DFT results

1. CrMgRu2Zn (space group Pmmn, No. 59): r2SCAN mean atomic volume 14.0 Å³/atom
2. Ba3SSi (space group Imma, No. 74): r2SCAN direction-averaged hole mass mh (harmonic mean) 0.716 m₀, G_Hill 10.57 GPa, Young's modulus E in the Hill approximation 28.20 GPa, νH 0.334, polycrystalline longitudinal sound velocity 3.309 km s⁻¹